First-principles data

rock-salt TlCl (Fm-3m), +2% biaxial strain in the (110) plane, other dimensions held by hybrid DFT (HSE06) → calculated band gap 3.4 eV; vs experimental value: unstrained TlCl (cubic, Pm-3m): band gap 3.2 eV
Ca2Ti2As2OCl2 (I4/mmm) by hybrid DFT (HSE06) → calculated band gap 0.0 eV
Ti3TaCd2C2 (P3m1) by PBEsol+DMFT → calculated band gap 0.0 eV
ScSb3S2Se2Te2 (Cm) by rev-vdW-DF2 → calculated band gap 0.4 eV
Co2Pd2Ni3 (Cm) by hybrid DFT (HSE06) → calculated band gap 0.0 eV
Y4Pd2ZnGa (R-3m), on the lattice of Y4Cu2ZnGa by hybrid DFT (HSE06) → calculated band gap 0.0 eV
AuCu2GeTe4 (I-42m), +3% biaxial strain in the (001) plane by hybrid DFT (HSE06) → calculated band gap 0.0 eV
CO2 (P42/mnm), at 2 GPa by PBE0 → calculated band gap 10.0 eV